Task: estimate the ωB97X-D3(BJ) result for the gas-phase silylation reaction ScCl3 + Si2Cl6 → Sc(SiCl3)Cl2 + SiCl4 (remark: an atom bridges the metal and another atom in the product).
Answer: Sc-Si distance (new bond, first product) 2.62 angstrom, Mayer bond order between the newly bonded Sc and Si atoms in the first product 0.70 and Hirshfeld atomic charge of scandium in product 1 0.49 e